{"compound": "single gas-phase pair of neutral Au and Tl atoms", "system": "lowest-energy electronic solution found, classical scattering integral over the repulsive part of the pair potential, energy as ECM", "method": "scalar-relativistic CCSD(T)", "remark": "not checked against measurements", "momentum-transfer cross section (at 100 eV) [Å²]": 6.22, "momentum-transfer cross section (at 300 eV) [Å²]": 4.13}